First-principles data

At the PET-OMAD-S (machine-learned potential) level, Mo8Cr intermetallic (I4/mmm) (biaxially strained by +2% in the (001) plane) shows an average volume per atom of 15.3 Å3/atom.
At the DFT (PBEsol) level, Mg2CdSnSe4 (C2) shows an average volume per atom of 22.5 Å3/atom.